First-principles data

Mo at the Σ11 (113)[1-10] symmetric tilt grain boundary in fcc Rh, Rh-site substitution, solute areal density 2.78 nm⁻²
functional: PBEsol + Landauer transport
remark: the same calculation in r2SCAN missed its lab check on pure metals' clean boundaries; the solute hardly binds there; the solute's site lies off the boundary plane; may not be converged
excess specific resistance relative to the clean boundary: 0.089 fΩ m²
specific resistance: 0.291 fΩ m²
1 − T̄ (T̄ = mean electron transmission probability): 40.5 %
conductance per area from the Landauer formula: 1.394 ×10¹⁵ S/m²

Ag at the Σ = 5 (310)[001] symmetric tilt grain boundary in bcc Mo, Mo-site substitution, solute areal density 3.19 nm⁻²
functional: r2SCAN + Landauer transport
remark: this method missed its lab check on pure metals' clean boundaries; may not be converged
excess specific resistance relative to the clean boundary: 0.437 fΩ m²
specific resistance: 1.11 fΩ m²
1 − T̄ (T̄ = mean electron transmission probability): 57.6 %
conductance per area from the Landauer formula: 0.5207 ×10¹⁵ S/m²

Si-decorated Σ9 (221)[1-10] symmetric tilt grain boundary in bcc W, W-site substitution, solute areal density 1.11 nm⁻²
functional: PBEsol with spin–orbit coupling + Landauer transport
remark: the same calculation in r2SCAN missed its lab check on pure metals' clean boundaries; may not be converged
excess specific resistance relative to the clean boundary: 0.14 fΩ m²
specific resistance: 2.08 fΩ m²
1 − T̄ (T̄ = mean electron transmission probability): 61.9 %
conductance per area from the Landauer formula: 0.2972 ×10¹⁵ S/m²

F at the Σ3 (112)[1-10] symmetric tilt grain boundary in fcc Al, substituting for Al, 1.28 solute atoms per nm²
functional: LAK + Landauer transport
remark: the same calculation in r2SCAN missed its lab check on pure metals' clean boundaries; may not be converged
excess specific resistance relative to the clean boundary: 0.080 fΩ m²
specific resistance: 0.430 fΩ m²
1 − T̄ (T̄ = mean electron transmission probability): 37.4 %
conductance per area from the Landauer formula: 0.8689 ×10¹⁵ S/m²

Σ3 (111) symmetric tilt grain boundary about the [1-10] axis in CsCl-type NiAl, with Ta substituting for Al, boundary loaded with 1.76 solute atoms per nm²
functional: r2SCAN + Landauer transport
remark: this method missed its lab check on pure metals' clean boundaries; may not be converged
excess specific resistance relative to the clean boundary: 0.537 fΩ m²
specific resistance: 1.24 fΩ m²
1 − T̄ (T̄ = mean electron transmission probability): 57.2 %
conductance per area from the Landauer formula: 0.4626 ×10¹⁵ S/m²

Mo at the Σ9 (221)[1-10] symmetric tilt grain boundary in fcc Ir, Ir-site substitution, solute areal density 2.25 nm⁻²
functional: r2SCAN + Landauer transport
remark: this method missed its lab check on pure metals' clean boundaries; may not be converged
excess specific resistance relative to the clean boundary: 0.112 fΩ m²
specific resistance: 0.746 fΩ m²
1 − T̄ (T̄ = mean electron transmission probability): 59.4 %
conductance per area from the Landauer formula: 0.7958 ×10¹⁵ S/m²

interstitial B at the Σ5 (310)[001] symmetric tilt grain boundary in θ-CuAl2, boundary loaded with 1.1 solute atoms per nm²
functional: r2SCAN + Landauer transport
remark: this method missed its lab check on pure metals' clean boundaries; may include another fault beside the boundary; may not be converged
excess specific resistance relative to the clean boundary: 0.115 fΩ m²
specific resistance: 0.617 fΩ m²
1 − T̄ (T̄ = mean electron transmission probability): 36.4 %
conductance per area from the Landauer formula: 0.5895 ×10¹⁵ S/m²

Ni at the (11-21)[1-100] symmetric tilt grain boundary in hcp Ru, substituting for Ru, 1.19 solute atoms per nm²
functional: r2SCAN + Landauer transport
remark: this method missed its lab check on pure metals' clean boundaries; may not be converged
excess specific resistance relative to the clean boundary: 0.040 fΩ m²
specific resistance: 0.436 fΩ m²
1 − T̄ (T̄ = mean electron transmission probability): 40.6 %
conductance per area from the Landauer formula: 0.9308 ×10¹⁵ S/m²

W substituting for Ru at the Σ3 (111)[1-10] symmetric tilt grain boundary in CsCl-type RuAl, 6.49 solute atoms per nm²
functional: PBEsol + Landauer transport
remark: the same calculation in r2SCAN missed its lab check on pure metals' clean boundaries; may not be converged
excess specific resistance relative to the clean boundary: 0.85 fΩ m²
specific resistance: 2.35 fΩ m²
1 − T̄ (T̄ = mean electron transmission probability): 76.5 %
conductance per area from the Landauer formula: 0.3257 ×10¹⁵ S/m²

P at the Σ7 (321)[-111] symmetric tilt grain boundary in fcc Cu, substituting for Cu, 4.18 solute atoms per nm²
functional: LAK + Landauer transport
remark: the same calculation in r2SCAN missed its lab check on pure metals' clean boundaries; may not be converged
excess specific resistance relative to the clean boundary: 0.391 fΩ m²
specific resistance: 0.553 fΩ m²
1 − T̄ (T̄ = mean electron transmission probability): 38.7 %
conductance per area from the Landauer formula: 0.6990 ×10¹⁵ S/m²

interstitial B at the Σ3 (112)[1-10] symmetric tilt grain boundary in L12 Al3Sc, boundary loaded with 1.22 solute atoms per nm²
functional: LAK + Landauer transport
remark: the same calculation in r2SCAN missed its lab check on pure metals' clean boundaries; may not be converged
excess specific resistance relative to the clean boundary: 0.16 fΩ m²
specific resistance: 1.93 fΩ m²
1 − T̄ (T̄ = mean electron transmission probability): 52.0 %
conductance per area from the Landauer formula: 0.2693 ×10¹⁵ S/m²

Ti substituting for Si at the Σ9 (221)[1-10] symmetric tilt grain boundary in fluorite CoSi2, 0.79 solute atoms per nm²
functional: PBEsol + Landauer transport
remark: the same calculation in r2SCAN missed its lab check on pure metals' clean boundaries; may not be converged
excess specific resistance relative to the clean boundary: 0.57 fΩ m²
specific resistance: 2.46 fΩ m²
1 − T̄ (T̄ = mean electron transmission probability): 66.9 %
conductance per area from the Landauer formula: 0.2716 ×10¹⁵ S/m²